Computed values

a rearranged form of bare monoclinic HfO2(001), after adsorbing 5.7 HBr per nm², 1.05 nm² cell
functional: r2SCAN+rVV10
remark: a rebuilt layer, which a real surface needn't reach
HOMO level of the slab's upper half relative to vacuum: -7.49 eV
conduction band minimum of the slab's upper half relative to vacuum: -3.28 eV

bare NiSi (010) substrate (Pnma axes, b < a, c), surface Si atom (bonded to 4 Ni and Si, and to I of the adsorbate; 0.1 Å above the adsorbate-free surface's top heavy atom) beside reacted HI (split into I (on Si) and H (on Si)), adsorption density 0.89 nm⁻²
functional: r2SCAN on r2SCAN+rVV10 geometries
remark: the thin slab distorts; the surface is metastable, as it has a lower form; other products may be lower
ground-state q_Bader(Si): 0.61 e
final-state Bader charge of Si, including the core-hole charge: -0.27 e

Si substituting for Mo at the coincidence interface of tetragonal MoSi2(110) with β-Si3N4(0001), Mo replaced by an antisite 2.0 Å from the interface, coverage one antisite per 0.53 nm², 3 and 1 surface cells matched, relative rotation 29.9°, Si3N4 strained 3.1% and 2.8%
functional: DFT-r2SCAN
remark: not checked against measurements; an idealized interface, with no sites tried inside the Si3N4; the two sides sheared, so it depends on the coverage; the antisite atom relaxes over 1 Å off that site
E_seg relative to a substitutional site in bulk MoSi2 (negative if bound): -2.98 eV

TaPd (space group P4/nmm, tetragonal), after r2SCAN structural relaxation
functional: LAK
resistivity–mean free path product for transport along a, constant-λ approximation: 10.4 ×10⁻¹⁶ Ω m²
resistivity–mean free path product for transport along c, constant-λ approximation: 24.7 ×10⁻¹⁶ Ω m²
ρ×λ figure of merit (constant mean free path, from the isotropic average of the conductivity tensor): 12.9 ×10⁻¹⁶ Ω m²

aqueous cleavage of the Si-N bond of SiF3-NHSiH3 (a cluster model of silicon nitride) by water (helped by acetic acid), associative pathway, 3 additional explicit waters, etchant concentration 1 mol/L
functional: ωB97M-V/SMD//B3LYP-D4
remark: this method missed its lab check; in ωB97M-V/SMD it lies below a neighboring minimum, so is no barrier from that side
relative Gibbs energy of TS2 (hydrogen transfer, 25 °C, separated reactants as zero): 7.0 kJ/mol

C-type Y2O3, Cu incorporated on the Y sublattice, ground-state structure at each charge state q
functional: DFT-HSE06
remark: not checked against measurements
(-/2-) thermodynamic transition level above the valence band edge: 3.52 eV
rate of change with pressure of ET − EV for the (-1/-2) level: 52 meV/GPa
pressure dependence of the (-1/-2) level depth below EC, d(EC − ET)/dP: -23 meV/GPa

tetragonal P42/nmc HfO2 with Gd substituting 12.5% of the cation sites and charge-compensating vacancies on 3.12% of the O sites, in-plane cell vectors of the polar phase's (001) plane scaled by -2% biaxial strain, own orientation of lowest energy, one special quasi-random Hf28Gd4O62 cell
functional: r2SCAN+rVV10
remark: the tetragonal cell is distorted, and is tetragonal only on average
mean BEC of Gd: 4.03 e
mean BEC of Hf: 5.20 e
mean BEC of O: -2.61 e

SiH2Cl2 adsorbate on Mo(111)
functional: rev-vdW-DF2
remark: some starts fell apart, so it may be short-lived
d_min(Si–Mo), adsorbate Si to surface Mo: 2.49 Å
d_min(H–Mo), adsorbate H to surface Mo: 1.87 Å
d_min(Cl–Mo), adsorbate Cl to surface Mo: 2.58 Å
maximum Cl-Si bond length within the adsorbate: 2.25 Å
maximum Si-H bond length within the adsorbate: 1.74 Å